* Cu3Ti-type SnCu₃(100), slab thickness = 8.5 Å: DFT-PBEsol density of states within about 0.2 eV of the Fermi level 0.325 states/eV per atom
* BeMg₂B₂O₆ [Pnn2]: DFT-PBEsol energy of formation -2.58 eV/atom
* calcium orthostannate [Pbam]: PW91 calculated band gap 2.99 eV; vs measured: band gap 5.05 eV
* AlV [P4/mmm], substitutional Ga impurity at the Al site (Ga_Al), dopant: Ga, 25%: DFT-PBEsol density of states within about 0.4 eV of the Fermi level 0.729 states/eV per atom
* HfTe2 [P-3m1], Ti substituting for Hf, 1 in 9: PBE+D3(BJ) lattice constant a 3.863 Å, lattice constant c 6.544 Å, mean distance from the doped site to its 6 nearest neighbours 2.800 Å, change in volume per atom -1.286 %
* InBAs₂(112̄0) [P3m1], slab thickness = 3.8 Å: DFT-PBE ionization energy 5.05 eV
* SnSiGe2 [P3m1], (11-20) surface, 6.2 Å film, hydrogen-capped: DFT-PBE (remark: doubtful: it includes the strain energy of another functional's geometry) surface energy relative to the bulk and H2 molecules 0.298 J/m²
* indium [I4/mmm]: PBE+D3(BJ)+SOC density of states within about 0.2 eV of the Fermi level 0.430 states/eV per atom, mean Fermi velocity 15.01 10⁵ m/s
* SnSiO₄ [Cmmm], substitutional N impurity at the O site (N_O) (3-fold site), 1 out of 16: DFT-PBE lattice constant a 6.351 Å, lattice constant b 6.535 Å, lattice constant c 2.985 Å, mean distance from the doped site to its nearest neighbour 1.798 Å, change in volume per atom 1.014 %
* CuPt-ordered InGaAs2 [R3m], (11-20) surface, 8.4 Å film: DFT (LDA) electron affinity 4.20 eV
* TaWMo5P7 [P3m1], neutral Mo vacancy (site 4 of 5), 42-atom cell: DFT-r2SCAN density of states within about 0.4 eV of the Fermi level 0.391 states/eV per atom
* AlGaInAs₃ [P3m1]: DFT-HSE06 calculated band gap 0.74 eV